First-principles data

CsBrF2 [P63/mmc] was studied in PET-MAD-S 1.6 (machine-learned potential), where its c11 equals 23.20 GPa, its c12 equals 14.75 GPa, its c13 equals 12.59 GPa, its c33 equals 13.33 GPa and its c44 equals -2.36 GPa.

Within HSE06+D3, C5N4 [R3c] (under 1 GPa) is found to have a dilatation ΔV/V of -8.949 %.

S (sulfur) [C2/c] was studied in r²SCAN+D3(BJ), where its CBM effective mass equals 0.79 m_e.

scheelite strontium tungstate (uniaxial strain ε = +1.5% along [110]) was studied in hybrid DFT (HSE06), where its calculated electronic band gap equals 6.05 eV.

LaPt2Ga [P63/mmc] was studied in DFT-PBEsol (remark: doubtful), where its electronic DOS in a window of about ±0.2 eV centered on the Fermi energy equals 0.462 states/eV per atom.

rhombohedral ScCuO2 (ε_biax = +4.5% in the (11-20) plane, all other strains zero) was studied in hybrid DFT (HSE06) (remark: doubtful), where its hole effective mass mh* harmonically averaged over directions equals 3.344 m_e.

Within DFT-PBEsol, Cs2ScI5 [P4/mmm] (uniaxial strain ε = -0.75% along [001]) is found to have a strain energy of 0.305 meV atom⁻¹ and a uniaxial stress (tension positive) of -0.257 GPa.

Within hybrid DFT (HSE06), AlNb2Mo [Fm-3m] is found to have an electronic DOS in a window of about ±0.2 eV centered on the Fermi energy of 0.821 states/eV per atom and a mean Fermi velocity ⟨vF⟩ of 4.076 10⁵ m/s.

Within DFT (r2SCAN), Sb4N6O [Pnnm] is found to have an E_f of 0.63 eV per atom.

CI3F3Si [C2/m] was studied in HSE06+D3, where its volume equals 31.3 Å^3/atom.

delafossite PdCoO2 (uniaxial strain ε = +1% along [0001]) was studied in r²SCAN+SOC, where its electronic DOS in a window of about ±0.2 eV centered on the Fermi energy equals 0.129 states/eV per atom.

Within r²SCAN+rVV10, 1T-TaTe2 [P-3m1] is found to have a c13 of 14.70 GPa, a c33 of 36.33 GPa, a c44 of 13.98 GPa and a Poisson's ratio (Voigt–Reuss–Hill average) of 0.220.